compound & symmetry & case & functional & remark & substitution energy [eV] \\
\hline
Hf₃N₄Zr & #221 & point defect C_N (next to 4 Hf and 2 Zr), on 1 of 16 sublattice sites & r²SCAN & doubtful & 1.19 \\
CuMg₃O₄ & #221 & point defect Fe_Mg, on 1 of 12 sublattice sites & GGA-PBEsol & doubtful & 3.87 \\